Calculated properties

We ran r²SCAN+rVV10 on the band of the Ru-O stretch of O bonded to C and Ru (2 modes per cell) at the reacting site before the step W(CO)5* → W(CO)4* + CO* (earlier: W(CO)6 dissociates at its bond to CO) on clean (0001) surface of ruthenium (1.0 nm² cell) (remark: such values missed their lab check in r2SCAN+rVV10) and found that its harmonic wavenumber (intensity-weighted mean) is 322 cm-1. We ran rev-vdW-DF2 on the band of the Mo-O stretch of O bonded to Mo and W (mixed with the W-O stretch of O bonded to Mo and W; one mode per cell) at the reacting site after the step MoO2Cl2 → MoO2Cl* + Cl* on bare W(110) (1.1 nm² cell) (remark: such values missed their lab check in r2SCAN+rVV10; the product may have lower forms) and found that its harmonic wavenumber is 634 cm-1. When the (Ta_Hf + H_i) complex in hafnium oxide in Pca21 (charge -3, C1 symmetry, local vibrational mode: the highest of 3) is calculated with RPBE at r²SCAN's lattice, the harmonic wavenumber is 1912 cm-1. When the band of the Si-O stretch of O bonded to Hf and Si (mixed with the C-C stretch of CH3 bonded to C; one mode per cell) at the reacting site after the step O-H* + Hf(NEt2)4 → O-Hf(NEt2)3* + HNEt2 on α-cristobalite SiO2(101) surface with 4.9 single silanol groups per nm² (1.6 nm² cell) is calculated with r²SCAN+rVV10 (remark: such values missed their lab check in r2SCAN+rVV10; the product may have lower forms), the harmonic wavenumber is 1065 cm-1. We ran r²SCAN+rVV10 on the band of the bend of CH bonded to three C (mixed with the motion of the slab's own bonds; 10 modes per cell) at the reacting site before the step C-H* + Hf(NMe2)4 → C-Hf(NMe2)3* + HNMe2 on diamond(111), with one H on each top C atom (0.9 nm² cell) and found that its harmonic wavenumber (intensity-weighted mean) is 1252 cm-1 and its harmonic wavenumber with D in place of H is 1041 cm-1. When a gain peak (mostly the O-H stretch of weakly hydrogen-bonded OH bonded to Si) in the infrared difference spectrum (after less before, reacting groups only, field normal to the surface, 20 cm-1 line width) of the step O-H* + MoO2Cl2 → O-MoO2Cl* + HCl on Si(111), with one OH on each top Si atom (1.2 nm² cell) is calculated with r²SCAN+rVV10 (remark: an idealized termination; the product may have lower forms), the harmonic wavenumber is 3743 cm-1. When the (Mo_In + Si_In) complex in bixbyite indium oxide in Ia-3 (charge +2, C1 symmetry, local vibrational mode: the highest of 4 found about its light atoms, mainly a stretch of O-Si) is calculated with r2SCAN (remark: its lab check passed, but had no case like this), the harmonic wavenumber is 788 cm-1, the harmonic wavenumber (³⁰Si in place of ²⁸Si at the defect's Si) is 780 cm-1 and the harmonic wavenumber (¹⁸O in place of ¹⁶O at an O 1.68 Å from the defect's Si) is 764 cm-1. When Si on C's site next to interstitial N in 4H-SiC in P63mc (4H polytype, charge +1, C1 symmetry, local vibrational mode: the 5th highest of 5, in a phonon gap) is calculated with r2SCAN (remark: its lab check passed, but had no case like this), the harmonic wavenumber is 657 cm-1 and the harmonic wavenumber (³⁰Si in place of ²⁸Si at the defect's Si) is 653 cm-1.